Compound	Space group	System	Method	Result
tetragonal TiNiAg	I4mm	(110) facet, 6.7-Å-thick slab	DFT (r2SCAN)	surface energy σ 1.72 J/m²
wolframite-type GaTaO4	-	Pt-for-Ga substitution, substituted fraction x = 1/4	SCAN0	computed energy gap between occupied and unoccupied states 2.376 eV; net μ_spin per cell 1 Bohr magnetons; highest spin magnetic moment among all atomic sites 0.639 Bohr magnetons